Calculated properties

DFT (r2SCAN) run on irarsite (IrAsS) (No. 198) finished: gap slope with pressure = -12.9 meV/GPa, theoretical gap slope with log volume = 2.35 eV, theoretical least direct gap slope with log volume = -2.02 eV, hydrostatic bulk modulus = 182 GPa